Simulation summary

We ran LDA on V₅In₄ (I4/mmm, tetragonal) (remark: doubtful: it includes the strain energy of another functional's geometry) and found that its E_form is 0.3 eV atom⁻¹.